Computed values

| Crystal | Space group | Theory | Electron effective mass along [100] [m0] | Electron m* (∥ b) [m0] | Electron effective mass perpendicular to the ab plane [m0] |
|---|---|---|---|---|---|
| monoclinic SnSc2K2Se6 | C2/m, monoclinic | r²SCAN+rVV10 | 0.42 | 0.47 | 14 |